| Compound | Space group | expt. | Functional | Elastic constant (C11) [GPa] | Elastic constant (C12) [GPa] | Elastic constant (C44) [GPa] |
|---|---|---|---|---|---|---|
| Gd3Au3Sb4 (gadolinium gold antimonide) | I-43d, no. 220 | - | r2SCAN+rVV10 | 146 | 60.7 | 47.1 |
| B32 LiIn | - | C11 55.89 GPa (single crystal, 293 K, ultrasonic), C12 41.69 GPa (single crystal, 293 K, ultrasonic), C44 26.66 GPa (single crystal, 293 K, ultrasonic) | DFT (r2SCAN) | 49.3 | 34.6 | 37.5 |